First-principles data

Q: What does PBEsol give for ScHf3N4 (Cmmm)?
A: The electron-phonon coupling constant λ is 0.545 and the electron mean free path λ (300 K) is 7.506 nm.

Q: What does PBEsol give for YMgAl (Imma, orthorhombic)?
A: The electron-phonon coupling constant λ is 0.395 and the electron mean free path λ (300 K) is 4.870 nm.

Task: estimate the PBEsol result for MgAl5 (P-62m, hexagonal) (on the lattice of MgGa5).
Answer: electron-phonon coupling constant λ 0.691 and electron mean free path λ (300 K) 10.28 nm

Q: What does PBEsol give for L21 YCu2In (remark: doubtful: two programs disagree under PBEsol)?
A: The electron-phonon coupling constant λ is 0.327.

Q: What does r2SCAN give for Y3Zr (Pmm2, orthorhombic)?
A: The electron-phonon coupling constant λ is 0.683 and the electron mean free path λ (300 K) is 1.982 nm.

Q: What does PBEsol give for CsCl-type RhAl?
A: The electron-phonon coupling constant λ is 0.115 and the electron mean free path λ (300 K) is 55.75 nm.

Q: What does r2SCAN give for MoTaNb2W4 (C2/m, monoclinic)?
A: The electron-phonon coupling constant λ is 0.231 and the electron mean free path λ (300 K) is 18.53 nm.

Task: estimate the PBEsol result for VW2CN2 (Amm2, orthorhombic) (on the lattice of NbW2CN2).
Answer: electron-phonon coupling constant λ 0.422 and electron mean free path λ (300 K) 5.778 nm

Q: What does PBEsol give for ScCuIn (F-43m, cubic) (remark: doubtful: two programs disagree under PBEsol)?
A: The electron-phonon coupling constant λ is 0.606.

Q: What does r2SCAN give for TiMoC (Pmn21, orthorhombic) (remark: doubtful)?
A: The electron-phonon coupling constant λ is 0.117 and the electron mean free path λ (300 K) is 11.56 nm.

Q: What does PBEsol give for In2GaTe2Se (P-3m1) (-1.5% biaxial strain in the (11-20) plane)?
A: The electron-phonon coupling constant λ is 0.722 and the electron mean free path λ (300 K) is 5.409 nm.

Task: estimate the PBEsol result for Ti3Ga (Cmcm, orthorhombic) (on the lattice of Ti3Si).
Answer: electron-phonon coupling constant λ 0.249 and electron mean free path λ (300 K) 4.993 nm

Q: What does r2SCAN give for ordered TaW0.5Mo1.5 (Amm2, orthorhombic)?
A: The electron-phonon coupling constant λ is 0.260 and the electron mean free path λ (300 K) is 17.66 nm.

Q: What does r2SCAN give for Pt7In (Fm-3m, cubic)?
A: The electron-phonon coupling constant λ is 0.440 and the electron mean free path λ (300 K) is 4.933 nm.

Experimentally, Au (Fm-3m) has an electron–phonon coupling constant of 0.13 (femtosecond pump-probe reflectivity).
Task: estimate the PBEsol result for Au.
Answer: electron-phonon coupling constant λ 0.168 and electron mean free path λ (300 K) 36.30 nm

In experiments on unstrained Ti (hcp, P63/mmc), the electron–phonon coupling constant is 0.38.
Q: What does r2SCAN give for alpha-Ti (+1% biaxial strain in the (10-10) plane)?
A: The electron-phonon coupling constant λ is 0.559 and the electron mean free path λ (300 K) is 2.843 nm.